First-principles data

α-cristobalite SiO2(101) surface with 4.9 single silanol groups per nm², band of the symmetric N-C stretch of CH2 bonded to C and N (mixed with the rock of CH3 bonded to C; C-C stretch of CH3 bonded to C; one mode per cell) at the reacting site after the step O-H* + Hf(NEt2)4 → O-Hf(NEt2)3* + HNEt2, 1.6 nm² cell by r2SCAN+rVV10 (remark: the product may have lower forms) => average length of the stretching bonds 1.477 Å, Cartesian IFC between the bonded atoms in the bond direction 16.2 eV/Å², band composition (share of the assigned motion) 29 %
(0001) face of beta-Si3N4 carrying 6.0 NH2 sites and 6.0 NH sites per nm², band of the symmetric C-H stretch of CH3 bonded to N (mixed with the C-H stretch of CH2 bonded to C and N; one mode per cell) at the reacting site before the step N-Hf(NH2)(NEtMe)2* + NH3 → N-Hf(NH2)2(NEtMe)* + HNEtMe (earlier: Hf(NEtMe)4 binds at N-H and loses NEtMe as HNEtMe, then NH3 replaces the grafted group's NEtMe with NH2, releasing HNEtMe), 1.5 nm² cell by rev-vdW-DF2 => average length of the stretching bonds 1.112 Å